With r2SCAN+rVV10, we obtain for ZnIn4P4S (space group R3m, #160) a ratio of bulk to shear moduli (K/G) of 2.15, a longitudinal sound velocity vL of 4.96 km s⁻¹, a transverse wave speed cT of 2.66 km s⁻¹, a Debye velocity of 2.97 km s⁻¹, a TD of 304 K and a minimum lattice thermal conductivity of 0.68 W/(m K).
Calculations on HfTi2Ni2Pd2As4 (space group Pm, #6) with r²SCAN yield a ρ × λ (worst axis) of 186 ×10⁻¹⁶ Ω m².
With r²SCAN, we obtain for LaMg2InGa (space group I4mm, #107) a magnitude of the Mg quadrupole coupling constant of 3.42 MHz, a highest pure quadrupole resonance frequency of magnesium of 1.01 MHz, an EFG tensor eigenvalue Vzz for In of -0.16 ×10²¹ V/m², a ηQ(In) of 0.00, a magnitude of the In quadrupole coupling constant of 3.02 MHz and a highest pure quadrupole resonance frequency of indium of 0.503 MHz.
Calculations on Y2SnS4 (space group Fd-3m, #227) with r2SCAN+rVV10 yield an electron occupation of the 4d subshell per yttrium atom of 1.7, an electron occupation of the 5s subshell per tin atom of 1.9, a barycentre of the filled part of the Sn 5s band referenced to the valence band edge Ev of -5.48 eV, an electron occupation of the 5p subshell per tin atom of 1.5, an electron occupation of the 3p subshell per sulfur atom of 4.8 and a barycentre of the filled part of the S 3p band referenced to the valence band edge Ev of -2.96 eV.
With r2SCAN+rVV10, we obtain for AlCrTe4 (space group P2/m, #10) a calculated band gap with SOC of 0.00 eV.
Calculations on AuRh2S4 (space group Fd-3m, #227) with r²SCAN yield a bulk modulus K of 121 GPa.
Calculations on ZrTi2As (space group Cmcm, #63) with r²SCAN yield a density of states at the Fermi energy of 0.66 per eV per atom.
Calculations on Ca2MgIr4P3 (space group P-4m2, #115) with r²SCAN yield a Ca-3d N(EF) per eV per Ca atom of 0.23, an Ir-5d N(EF) per eV per Ir atom of 0.36 and a P-3p N(EF) per eV per P atom of 0.30.
With r²SCAN, we obtain for TcAl4 (space group Cm) a stiffness matrix element C11 of 274 GPa, a stiffness matrix element C12 of 92.7 GPa, a stiffness matrix element C13 of 55.7 GPa, a stiffness matrix element C22 of 232 GPa, a stiffness matrix element C23 of 78.0 GPa and a stiffness matrix element C33 of 263 GPa.
Calculations on Sc2Zn2Al (space group P4/mbm) with r²SCAN yield an E_form of -0.4 eV atom⁻¹.
Calculations on Ti3InCN (space group P-3m1, #164) with r²SCAN yield a density of states at the Fermi energy of 0.43 per eV per atom.
With r²SCAN, we obtain for Ra3CdSi2O8 (space group P-3m1, #164) an E_form of -2.9 eV atom⁻¹.
Calculations on VICl (space group C2/m, #12) with r2SCAN+U+rVV10 yield an abs(m_spin) on V (SOC) of 2.51 μ_B.
Calculations on CaMg4 (space group I4/m) with r²SCAN yield a ρ × λ (worst axis) of 16.2 ×10⁻¹⁶ Ω m².
Calculations on Mg3Ag4Zn4 (space group I4/mmm, #139) with r²SCAN yield a Drude plasma energy ħΩ_p of 7.53 eV, an rms band velocity at the Fermi level of 12.2 ×10⁵ m/s, a resistivity–mean free path product (ρλ) of 11.0 ×10⁻¹⁶ Ω m², a minimum unscreened plasma frequency of 6.99 eV, a maximum plasma energy ħω_p of 7.79 eV and a ρλ along the most favorable axis of 10.2 ×10⁻¹⁶ Ω m².
Calculations on HfZr5P6 (space group C2/m) with r²SCAN yield a reflectance at 450 nm of 40 %, a reflectance at 550 nm of 36 %, a reflectance at 633 nm of 39 % and a reflectance at 650 nm of 42 %.